According to HSE06 hybrid DFT, the (11-20) surface of SrAu2Ga2Sn in P-3m1 (9.0 Å film) has a theoretical band gap of 0.00 eV.
At the PET-MAD-S 1.6 (machine-learned potential) level, AlNb<sub>2</sub>Ta (110) in P4/mmm, #123 (thickness t = 7.2 Å) shows a surface energy of 2.26 J/m².
According to HSE06 hybrid DFT, AgCu<sub>3</sub>Sb<sub>4</sub> in Cm, #8 (remark: doubtful: it includes the strain energy of another functional's geometry) has an energy of formation of 0.12 eV per atom.
At the r2SCAN meta-GGA level, SnPb<sub>5</sub>Se<sub>6</sub> in P2/m, #10 shows a theoretical band gap of 0.31 eV.
According to HSE06 hybrid DFT, a neutral S vacancy in a sheet of PtS2 (36-atom cell) (remark: doubtful) has an ionization potential of 6.28 eV.
At the WC level, a (10-10) thin film of Cu<sub>6</sub>La<sub>2</sub>Sr (thickness ≈ 13 Å, indexed as {11-20} in the underlying hexagonal cell, Ni substituted for the outermost Cu) shows a density of states within about 0.2 eV of the Fermi level of 0.452 states/eV per atom.
According to PET-OMat-S (machine-learned potential), rock-salt NpSb has a shear modulus (Hill average) of 24.55 GPa, a Young's modulus (Hill average) of 64.18 GPa, an elastic constant C11 of 156.2 GPa, an elastic constant C12 of 5.23 GPa, an elastic constant C44 of 8.81 GPa and a Poisson's ratio (Hill average) of 0.307.
At the HSE06 hybrid DFT level, CoWZrSi<sub>2</sub> (100) in I-4m2, #119 (thickness t = 7.5 Å) (remark: doubtful) shows a work function of 4.39 eV.
At the DFT (PBEsol) level, Co<sub>2</sub>Fe<sub>7</sub>WVTi in Cm, #8 shows a net moment of 0.47 μB per atom.
At the DFT (PBEsol) level, In<sub>4</sub>BaGe<sub>2</sub> (001) in P4<sub>2</sub>/mnm, #136 (thickness t = 8.9 Å) (remark: doubtful) shows a density of states within about 0.2 eV of the Fermi level of 0.523 states/eV per atom.
According to r2SCAN meta-GGA, a scandium substitutional on titanium in a sheet of Ti<sub>2</sub>ZrHfS<sub>8</sub> (1 of 6 replaced) has a lattice constant a of 3.568 Å, a lattice constant b of 12.33 Å, a height between the outermost atoms of 2.970 Å, a mean distance from the doped site to its 6 nearest neighbours of 2.569 Å and a change in area per atom of 0.403 %.
At the PET-OMat-S (machine-learned potential) level, Co<sub>2</sub>La<sub>3</sub>Si<sub>2</sub>N<sub>3</sub> (100) in I4/mmm, #139 (thickness t = 7.5 Å) shows a surface energy of 1.43 J/m².
According to SG4, the neutral sulfur vacancy in SnHfS<sub>2</sub> in R-3m, #166 (periodic cell with 36 atoms) has a density of states within about 0.4 eV of the Fermi level of 0.468 states/eV per atom.
At the r2SCAN meta-GGA level, La4AgAu3 in Pm shows a mean distance from Au to its 9 nearest neighbours of 3.177 Å and a mean distance from Ag to its 9 nearest neighbours of 3.191 Å.
At the HSE06 hybrid DFT level, La substituting for Ba in BaIrGa6 in P4/mmm (1 in 4) shows a density of states within about 0.4 eV of the Fermi level of 0.302 states/eV per atom.
According to r2SCAN+D3(BJ), MoY<sub>6</sub>O<sub>12</sub> in R-3, #148 has an energy of formation of -3.61 eV per atom.